Calculated properties

freestanding Hf0.5Zr0.5O2 membrane with (111) faces and 3 cation layers, derived from the polar oIII polymorph (Pca2_1), P along c, Hf and Zr ordered on alternate planes, 1×2 in-plane supercell, transfer of 1 O²⁻ per 91 Å² from the negative side to the positive side
functional: PBEsol on r²SCAN+rVV10 geometries
remark: not checked against measurements
E_surf (mean of both faces): 1.26 J m-2
relative energy ΔE referenced to monoclinic P21/c bulk: 649.2 meV per cation
total energy of the corresponding bulk phase relative to the bulk m-phase (P21/c): 55.2 meV per cation
energy change ΔE on adding charges to the faces of the bare film, per pair (negative if exothermic): -0.290 eV
vacuum level of the positively polarized surface relative to the negatively polarized surface: 0.14 eV